[r2SCAN] Hf_Ga near the a-HfO2/a-InGa3Zn2O8 interface, in the amorphous InGa3Zn2O8, 2.8 Å away from interface 1 (remark: one site in one model; shallow levels aren't counted; includes a wider rearrangement of the stack): stable charge state across the a-InGa3Zn2O8 band gap = 1 e